| Compound | Symmetry | Case | Method | Volume [Å³ per atom] |
|---|---|---|---|---|
| VNb₂Pt | P4₂/mmc | - | PET-OMat-S (machine-learned potential) | 16.5 |
| Al₅P₃Sb₂ | R3m | - | LDA | 23.1 |
| CsRbS | P42/mmc | - | GAM | 44.4 |
| CoCuPd8 | Cmmm | at 6 GPa | GAM | 14.7 |
| CsNbF₃ | Pm-3m | - | PBEsol+D3(BJ)-ATM | 15.9 |
| In₂AlAs₂P | Cm | - | PBEsol | 25.3 |
| KGaH | R-3m | - | r²SCAN | 21.6 |
| TaNbMo₆ | P4/mmm | +2% biaxial strain in the (100) plane | PET-MAD-S 1.6 (machine-learned potential) | 16.6 |